DFT results

Formula; Symmetry; System; Functional; Remark; Result
(111) surface of Al3Zr in the L1_2 structure after adsorption of one N atom per simulation cell; -; periodic surface cell of 116 Å²; r²SCAN; -; "average interfacial Al-N bond length (added atoms to substrate) 1.84 Å; average interfacial Zr-N bond length (added atoms to substrate) 2.00 Å"
CdTe; -; substitutional Zn on the Cd site, neutral charge state, defect density 1×10²⁰ cm⁻³; r2SCAN + T-matrix and Boltzmann transport; "this method missed its lab check; a lower structure may have been missed; this charge state may not be the stable one"; "reduction in lattice thermal conductivity at 300 K 8.8 %; defect contribution to the thermal resistivity at 300 K 16 m K/kW"
Ge in place of one Al atom 5.3 Å below the Al-terminated Al3Ta(110) surface; -; -; rev-vdW-DF2; this method missed its lab check on pure metals; substitution energy of Ge for Al relative to bulk Ge and bulk Al 0.51 eV
isolated neutral Cl–Ag diatomic system; -; positive sign corresponds to δ+ on Ag, lowest electronic state obtained; scalar-relativistic r2SCAN; -; "net electric dipole at a pair distance of 0.6 Å 0.34 D; net electric dipole at a pair distance of 0.7 Å -2.45 D; net electric dipole at a pair distance of 0.8 Å -0.70 D; net electric dipole at a pair distance of 0.9 Å 0.43 D; net electric dipole at a pair distance of 1 Å 1.14 D; net electric dipole at a pair distance of 1.1 Å 1.64 D"
silicon dangling bond back-bonded to three carbon atoms near the interface of SiO2 on the polar basal faces of 4H-SiC (model #2); -; 0.8 Å into the 4H-SiC from its (0001) silicon-face interface with SiO2 (interface 1); HSE; "one site in one model; this method failed its lab check"; "optical transition level for charge 0 → -1 above EV of 4H-SiC 3.48 eV; E_relax after vertical transition (0 → -1) 0.55 eV; optical transition level for charge -1 → 0 above EV of 4H-SiC 2.13 eV; E_relax after vertical transition (-1 → 0) 0.79 eV; mass-weighted structural difference between the equilibrium geometries in charge states 0 and -1 1.7 amu^½ Å"
β-Si3N4 (0001) facet functionalized with NH2 at 6.0/nm² and NH at 6.0/nm²; -; "N atom (in BCl2H5HfN3; bonded to 2 H, B and Hf) of the adsorbed product of the step Hf-N-H* + BCl3 → Hf-N-BCl2* + HCl (earlier: HfCl4 binds at N-H and loses Cl as HCl, then NH3 replaces the grafted group's Cl with NH2, releasing HCl (three times)), adsorbate coverage of 0.67 per nm²"; PBEsol ΔSCF on r2SCAN+rVV10 geometries; "its lab check passed, but had no case like this; the product may have lower forms"; "N 1s core ionization energy (relative to the vacuum level of the surface with no adsorbate, calibrated using one experimental peak) 402.49 eV; N 1s CLS relative to the substrate component 1.94 eV"
HfPtSi; Pnma; r2SCAN structure, axes b < a < c; LAK + Boltzmann transport with a constant mean free path; "not checked against measurements; its Fermi surface is small, so slight doping could change this greatly"; "orbital MR (B ⊥ I, Bλ = 100 T nm, three-axis average) 5.9 %; orbital MR (B ⊥ I, Bλ = 1000 T nm, three-axis average) 180 %; orbital magnetoresistance with field parallel to current (average of three axes, B times mean free path = 100 T nm) 1.4 %; orbital magnetoresistance with field parallel to current (average of three axes, B times mean free path = 1000 T nm) 17 %"
gas-phase negative ion formation via e⁻ + SbO(OH)2 → Sb(OH)2⁻ + O; -; -; ωB97M-V//ωB97X-D3(BJ); not checked against measurements; minimum energy thermochemically required for the reaction at 0 K 2.19 eV
wurtzite AlN; P63mc; N on Al's site, charge -2, spin 1, about Cs symmetry, nucleus: Al with 4 N at 1.81 to 1.96 Å, 2.41 Å from the atom with the most spin; HSE; the isotropic part lacks core polarization; "smallest-magnitude principal value of the ²⁷Al hyperfine tensor -0.86 MHz; intermediate-magnitude principal value of the ²⁷Al hyperfine tensor -5.82 MHz; principal ²⁷Al hyperfine coupling of largest magnitude -5.84 MHz"
cubic BAs; F-43m, cubic; 1/2[1-10](111) slip, shuffle-type slip, 2×10²⁰ e⁻/cm³ of free carriers; LDA on r2SCAN geometries; not checked against measurements; unstable stacking fault energy γ_usf with in-plane relaxation also allowed 2717 mJ/m²
the aqueous conversion of [Ni(C2F3O2)(H2O)5]⁺ (octahedral, triplet, ligand bound by 1 carboxyl O) to [Ni(C2F3O2)(H2O)4]⁺ (octahedral, triplet, ligand bound by 2 carboxyl O); -; "balanced by liquid water; ligand, in any protonation state: trifluoroacetate"; r2SCAN-D4/SMD//B3LYP-D4 with no outer waters; not checked against measurements; standard Gibbs free energy change at 25 °C 22.5 kJ/mol
the gas-phase reaction InBr3(thf) → InBr3 + THF; -; thf: tetrahydrofuran; a collision-limit estimate on PBE0-D3(BJ); not checked against measurements; "log10 of an upper bound on the high-pressure rate constant in s⁻¹ at 200 °C 7.5; log10 of an upper bound on the high-pressure rate constant in s⁻¹ at 300 °C 9.4; log10 of an upper bound on the high-pressure rate constant in s⁻¹ at 400 °C 10.7"